Simulation summary

## methylated amorphous SiO2 with 2.8 Si-CH3/nm² and 1.4 OH/nm² (model of SiOCH), HfCl4 adsorbed, 1.45 nm² cell, gas at 10 Pa
transition-state theory on r2SCAN+rVV10 results
remark: not checked against measurements; one patch of a glass that a learned potential made; the slab may have a lower form
log10 of the equilibrium fractional coverage by the intact molecule at 250 °C, ignoring reactions: -4.2

## beta-Ga2O3 (space group C2/m), molybdenum on the gallium site (Mo_Ga), in its lowest form at each charge
HSE06 hybrid DFT results
remark: its two charges lie on unlike sites or axes; not checked against measurements
(3+/2+) charge transition level above the VBM: 1.36 eV
pressure dependence of the (+3/+2) level above E_V, d(E_T − E_V)/dP: -26 meV/GPa
d(E_C − E_T)/dp, +3/+2 level: 72 meV/GPa

## ordered Hf0.5Zr0.5O2 (space group Pc), silicon–oxygen defect pair (Si_Hf–O_i), polar orthorhombic phase, Hf and Zr in alternate (001) planes, charge -2, on the O site with 2 Hf at 2.04 to 2.13 Å and 1 Zr at 2.17 Å and the O site with 2 Zr at 2.03 to 2.16 Å and 1 Hf at 2.13 Å, atom: Hf with 8 O at 2.05 to 2.34 Å, 2.2 Å from the defect
r2SCAN ΔSCF results
remark: such values missed their lab check, which had only other elements; the frozen core may make Hf's shifts 10 to 20% too large
Hf 4f core-electron binding energy shift (ΔCEBE) relative to the pristine lattice: -0.45 eV
initial-state contribution to the Hf 4f core-level shift relative to the perfect crystal: -0.40 eV
final-state term of the Hf 4f CLS (referenced to the defect-free bulk): -0.05 eV

## Si (space group Fd-3m), in tension along [100], other stresses relaxed
r2SCAN meta-GGA results
true stress at 1% elongation: 1.37 GPa
true stress at 2.5% elongation: 3.48 GPa
true stress at 5% elongation: 7.09 GPa
true stress at 7.5% elongation: 10.7 GPa
true stress at 10% elongation: 14.4 GPa
true stress at 12.5% elongation: 17.9 GPa

## Si2H6(ads) → SiH3SiH2(ads) + H(ads) on Rh(111) at a Cl precoverage of 4.0 nm⁻², 1.01 nm² cell
RPBE//rev-vdW-DF2 results
remark: any barrier to entering the layer is left out; the saddle is mainly another motion than the bond's breaking
E_TS − E(gas-phase reactant): 0.36 eV

## InGaZnO4 in a low-density amorphous state at 4.75 g/cm³, O atom (bonded to 2 In and 2 Zn; 2.71 Å from the defect) at an O vacancy (charge +2; the missing O was bonded to 1 In and 3 Zn; nearest metals In at 2.0 Å, Zn at 2.0 Å, Zn at 2.3 Å, Zn at 3.1 Å and Zn at 3.2 Å)
r2SCAN meta-GGA results
remark: not checked against measurements; a learned potential made the glass; without the cell's charged background, about 0.2 eV higher per unit of positive charge; with the core hole its sign may differ
O 1s BE shift (initial state only) vs. mean O BE of the defect-free film: 0.10 eV
change in the atom's initial-state O 1s binding energy on introducing the defect: 0.00 eV

## gas-phase ion-pair formation e⁻ + InMe3(OH2) → InMe3⁻ + H2O⁺ + e⁻
r2SCAN-D4//ωB97X-D3(BJ) results
remark: not checked against measurements
thermodynamic threshold (T = 0 K): 12.43 eV

## bare Ru(0001), reaction [C5H9O2]* + Hf(NMe2)4 → NMe2* + [C5H9O2]Hf(NMe2)3* (Hf(NMe2)4 = tetrakis(dimethylamido)hafnium) at a full inhibitor layer of pivalic acid (bound by tBuCOOH → C5H9O2* + ½ H2; 3.8 per nm²), less one molecule per cell,, 1.57 nm² cell, gas at 10 Pa
transition-state theory on rev-vdW-DF2//r2SCAN+rVV10 results
remark: not checked against measurements; with estimated vibrations
base-10 logarithm of the unimolecular rate constant from the adsorbed state in s⁻¹ at 250 °C: -10.7

## amorphous InGaZnO_x (In/Ga/Zn molar ratio 4/2/3), In atom (bonded to 6 O; 2.75 Å from the defect) at an O vacancy holding two H (charge +2; as one H on metal and a hydroxyl; the missing O was bonded to 3 In; nearest metals In at 2.0 Å, In at 2.2 Å, In at 2.2 Å, Ga at 3.0 Å and Zn at 3.1 Å)
HSE06 on r2SCAN geometries results
remark: such values missed their lab check, which had only other elements; a learned potential made the glass; the sign means little, as η is near 1
¹¹⁵In quadrupolar coupling constant C_Q: 211 MHz

## bare TiN(100) versus amorphous Si3N4 with 4.3 NH2 and 4.3 NH per nm², initial uptake of tricarbonyl(trimethylenemethane)ruthenium after the inhibitor trimethoxy(propyl)silane (100 Pa; a full layer wherever it stays), precursor at 10 Pa
transition-state theory on rev-vdW-DF2//r2SCAN+rVV10 (no better than guessing on published processes) results
remark: this method missed its lab check on sticking probabilities; first steps on ideal surfaces, not a film's selectivity; one patch of a glass that a learned potential made; the limits are for a further step that takes 1 s or no time; the slab has a lower form; this approach missed its lab check on selectivity
log₁₀ of uptake rate on TiN(100) over Si3N4 (lower limit, 150 °C): 3.8
log₁₀ of uptake rate on TiN(100) over Si3N4 (lower limit, 250 °C): 0.6
log₁₀ of uptake rate on TiN(100) over Si3N4 (lower limit, 350 °C): -1.6
upper limit of the common logarithm of the ratio of the uptake rate on the (100) surface of TiN to that on Si3N4 at 150 °C: 13.7
upper limit of the common logarithm of the ratio of the uptake rate on the (100) surface of TiN to that on Si3N4 at 250 °C: 12.0
upper limit of the common logarithm of the ratio of the uptake rate on the (100) surface of TiN to that on Si3N4 at 350 °C: 9.7

## monoclinic HfO2 (space group P21/c), interstitial N, charge +3, C1 symmetry, local vibrational mode: the 3rd highest of 3
RPBE at r2SCAN's lattice results
remark: its lab check passed, but had no case like this
harmonic wavenumber ν̃: 852 cm^-1

## non-crystalline In-Ga oxide of metal composition In:Ga = 3:1, 13 O atoms (those within 4 Å of the defect) at an O vacancy (charge +2; the missing O was bonded to 3 In and 1 Ga; nearest metals Ga at 1.9 Å, In at 2.3 Å, In at 2.5 Å, In at 2.5 Å and In at 3.4 Å)
r2SCAN meta-GGA results
remark: not checked against measurements; a learned potential made the glass; includes a lasting rearrangement of the glass; without the cell's charged background, about 0.2 eV higher per unit of positive charge
average initial-state O 1s BE shift vs. the same atoms in the defect-free cell: 0.08 eV

## the gas-phase dissociative ionization e⁻ + HfCl(OMe) → HfCl + OCH3⁺ (rearranged) + 2 e⁻
ωB97M-V//ωB97X-D3(BJ) results
remark: not checked against measurements; the spin-orbit correction may lower a closed shell slightly too much
thermodynamic threshold (T = 0 K): 12.49 eV

## dissociative attachment process e + CrOCl4 → O + CrCl4⁻ in the gas phase
r2SCAN-D4//ωB97X-D3(BJ) results
remark: not checked against measurements
thermodynamic threshold (T = 0 K): -1.10 eV

## the gas-phase reaction LaCl3 + H2O → LaCl2(OH) + HCl
ωB97M-V//PBE0-D3(BJ) results
remark: not checked against measurements
enthalpy change of the reaction at 298 K: 38.7 kJ mol⁻¹
Gibbs free energy change of the reaction at 298 K and 1 bar: 36 kJ mol⁻¹
Gibbs free energy change of the reaction at 500 K and 1 bar: 34 kJ mol⁻¹
Gibbs free energy change of the reaction at 700 K and 1 bar: 31 kJ mol⁻¹

## GeAsSe (space group Pnna), fluorine on the selenium site (F_Se)
r2SCAN+rVV10 with HSE06 band edges results
remark: this method missed its lab check
highest stable charge state: 1 e
minimum stable charge q_min: -1 e